Computed values

DFT-r2SCAN run on NiGeSi2P4 (I-42m) finished: volume = 17.8 Å³ per atom
r2SCAN+D4 run on Sc2S3 (R-3m, no. 166) finished: shear modulus = 22 GPa, Young's modulus = 56 GPa